According to r²SCAN-D4 on a saddle from the learned potential OrbMol-v2, the gas-phase silylation Pt(CH3)3Cp + SiH4 → Pt(SiH3)(CH3)2Cp + CH4 (remark: not checked against measurements; DFT didn't confirm this saddle) has a TS electronic energy relative to the isolated reactants (singlet surface, step 2 of 2) of 95.2 kJ/mol.
At the PBE0-D3(BJ) on a saddle from the learned potential OrbMol-v2 level, the gas-phase oxidative addition Ru(CH3)Cp(CO) + CH4 → RuH(CH3)2Cp(CO) (remark: not checked against measurements; DFT didn't confirm this saddle) shows a TS electronic energy relative to the isolated reactants (singlet surface, step 1 of 2) of -9.8 kJ/mol.
According to r²SCAN-D4 on a saddle from the learned potential OrbMol-v2, the gas-phase silylation CrO2Cl2 + SiHCl3 → CrO2(SiCl3)Cl + HCl (remark: not checked against measurements; DFT didn't confirm this saddle) has a singlet transition-state energy without ZPE relative to the free reactants of 144.6 kJ/mol.
At the PW6B95-D3(BJ) on a saddle from the learned potential OrbMol-v2 level, the gas-phase oxidative addition TaHCp2 + PH3 → TaH2(PH2)Cp2 (remark: not checked against measurements; DFT didn't confirm this saddle; strong spin-orbit coupling is left out) shows a triplet transition-state electronic energy versus separated reactants of 141.6 kJ/mol.
At the PW6B95-D3(BJ) on a saddle from the learned potential OrbMol-v2 level, the formation of PtH(CH₃)₂(PH₂) from Pt(CH₃)₂ and PH₃ by gas-phase oxidative addition (remark: not checked against measurements; DFT didn't confirm this saddle; strong spin-orbit coupling is left out) shows a TS electronic energy relative to the isolated reactants (singlet surface, step 2 of 2) of -5.3 kJ/mol.
According to PBE0-D3(BJ) on a saddle from the learned potential OrbMol-v2, the ligand redistribution MoO₂(C₂H₅)Cl(g) + Zn(C₂H₅)₂(g) → MoO₂(C₂H₅)₂(g) + Zn(C₂H₅)Cl(g) (remark: not checked against measurements; DFT didn't confirm this saddle) has a singlet transition-state energy without ZPE relative to the free reactants of -21.6 kJ/mol.
According to ωB97M-V on a saddle from the learned potential OrbMol-v2, the gas-phase ligand exchange Rh(acac)(cod) + AlH(CH3)2 → RhH(cod) + Al(acac)(CH3)2 (acac: acetylacetonate, cod: 1,5-cyclooctadiene) (remark: not checked against measurements; DFT didn't confirm this saddle) has a TS electronic energy relative to the isolated reactants (singlet surface, step 2 of 2) of -128.2 kJ/mol.
According to r²SCAN-D4 on a saddle from the learned potential OrbMol-v2, the formation of CoH(OH)Cl₂ from CoCl₂ and H₂O by gas-phase oxidative addition (remark: not checked against measurements; DFT didn't confirm this saddle) has a transition-state electronic energy relative to the separated reactants (quartet path) of 150.8 kJ/mol.
At the PBE0-D3(BJ) on a saddle from the learned potential OrbMol-v2 level, the gas-phase ligand exchange MgCp2 + Al(CH3)3 → Mg(CH3)Cp + Al(CH3)2Cp (remark: not checked against measurements; DFT didn't confirm this saddle) shows a TS electronic energy relative to the isolated reactants (singlet surface, step 1 of 2) of -19.5 kJ/mol.
According to ωB97M-V on a saddle from the learned potential OrbMol-v2, the gas-phase protolysis Pt(CH3)3Cp + HCl → Pt(CH3)3Cl + CpH (remark: not checked against measurements; DFT didn't confirm this saddle) has a singlet transition-state energy without ZPE relative to the free reactants of 54.1 kJ/mol.
At the PBE0-D3(BJ) on a saddle from the learned potential OrbMol-v2 level, the gas-phase insertion RuCl4 + SiH2 → Ru(SiH2Cl)Cl3 (remark: not checked against measurements; DFT didn't confirm this saddle; a ground state's spin is unsure) shows a TS electronic energy relative to the isolated reactants (singlet surface, step 1 of 2) of -48.2 kJ/mol and a TS electronic energy relative to the isolated reactants (singlet surface, step 2 of 2) of -324.9 kJ/mol.
At the r²SCAN-D4 on a saddle from the learned potential OrbMol-v2 level, the gas-phase oxidative addition MoCp2 + N2H4 → Mo(NH2)2Cp2 (remark: not checked against measurements; DFT didn't confirm this saddle) shows a singlet transition-state energy without ZPE relative to the free reactants of 130.2 kJ/mol and a triplet transition-state electronic energy versus separated reactants of 151.7 kJ/mol.
According to PW6B95-D3(BJ) on a saddle from the learned potential OrbMol-v2, the gas-phase oxidative addition Rh(MeCp) + SiHCl3 → RhH(SiCl3)(MeCp) (remark: not checked against measurements; DFT didn't confirm this saddle) has a triplet TS2 electronic energy versus separated reactants, 2-step path of -139.4 kJ/mol.